Simulation summary

crystal, case, method, Hirshfeld spin population on coordinated NO, Hirshfeld α−β population on the NMe3 ligand
gaseous Co(CO)(NO)(NMe3)⁺, "doublet, cation of: carbonyl(nitrosyl)(trimethylamine)cobalt", ωB97X-D3(BJ), -0.92, 0.05